First-principles data

r²SCAN predicts that a random alloy of V0.5Nb1.5GaC (No. 194) has a formation energy from the elements of -0.58 eV per atom. r2SCAN+rVV10 with HSE06 band edges predicts that F on the Se site (F(Se)) in ZnIn2Se2S2 (No. 1) (Wyckoff position 1a at (0.13, 0.64, 0.73), chemical potentials most favourable to the defect) (remark: further charges may be stable) has a formation energy ΔE_f with the Fermi level at the center of the bandgap of 1.01 eV. r²SCAN predicts that a (101) slab of Mn3Pt (No. 139) (half a layer of Mn termination above Mn and Pt) has a μ_loc (topmost Mn atoms) of 4.21 μB. r²SCAN gives the (010) surface of MgGa2F6 (C2/c) (ending in 2 F over 2 F and Mg) a vertical relaxation of surface fluorine (negative towards the centre of the slab) of 0.02 Å.